γ-brass Ag5Cd8
functional: r²SCAN
elastic constant C11: 136 GPa
elastic constant C12: 52.0 GPa
elastic constant C44: 41.3 GPa

Ba4CaMg5 [P4/mmm]
functional: r²SCAN
elastic constant C11: 25.5 GPa
elastic constant C12: 13.8 GPa
elastic constant C13: 13.9 GPa
elastic constant C33: 27.3 GPa
elastic constant C44: 17.6 GPa
elastic constant C66: 19.9 GPa

CsTiON [Pca21]
functional: r²SCAN
N 2p orbital occupancy per atom: 4.2
DOS-weighted average of E − E_VBM over occupied N 2p states: -1.78 eV

Ba2La2Se5 [Cmce]
functional: r²SCAN+rVV10
compression modulus: 52 GPa

Sc6Co5 [Immm]
functional: r²SCAN
N_3d(EF) of Sc in states/(eV·Sc atom): 0.33
N_3d(EF) of Co in states/(eV·Co atom): 0.16

Au3Sn2Bi [P21/m]
functional: r²SCAN
intensity reflection coefficient at 450 nm: 81 %
intensity reflection coefficient at 550 nm: 82 %
intensity reflection coefficient at 633 nm: 82 %
intensity reflection coefficient at 650 nm: 83 %

C7H8BrCuNO [P-1]
functional: r²SCAN+rVV10
C 2p orbital occupancy per atom: 2.8
DOS-weighted average of E − E_VBM over occupied C 2p states: -5.57 eV
O 2p orbital occupancy per atom: 4.9
DOS-weighted average of E − E_VBM over occupied O 2p states: -3.77 eV
Br 4p orbital occupancy per atom: 5.6
DOS-weighted average of E − E_VBM over occupied Br 4p states: -1.51 eV

Sr4CoMn2O9 [P1]
functional: r²SCAN+U
bandgap pressure coefficient αP: 8.1 meV/GPa
calculated bandgap volume deformation potential αV: -0.95 eV
calculated volume deformation potential of the minimum direct band gap: -1.24 eV
logarithmic derivative of the magnetic moment with respect to volume: 0.23
bulk modulus: 118 GPa

K2Cr2PuS6 [C2/m]
functional: r²SCAN shifted to the HSE06 gap
RI (λ = 589 nm, ⊥ ab plane): 2.25
real part of the refractive index for E ∥ b at 589 nm: 2.73
n (E ∥ a, λ = 589 nm): 2.81

PbVOF5 [Pbcm]
functional: r²SCAN shifted to the HSE06 gap
direct absorption onset at α = 1 μm⁻¹: 3.85 eV
calculated absorption onset energy minus bandgap: 0.20 eV
direct absorption onset at α = 10 μm⁻¹: 5.06 eV
absorption coefficient at 589 nm from direct transitions: 0.00 per μm
ideal solar cell efficiency η (thickness L = 0.5 μm, direct absorption): 0.3 %

Ti2SnTaO8 [Cmmm]
functional: r²SCAN+U
average Bader volume per Ti atom: 7.5 Å^3
average Bader volume per Sn atom: 9.9 Å^3
average Bader volume per Ta atom: 8.9 Å^3
average Bader volume per O atom: 12.7 Å^3

BiTaO4 [Cm]
functional: r²SCAN
electron effective mass m*: 0.74 m_0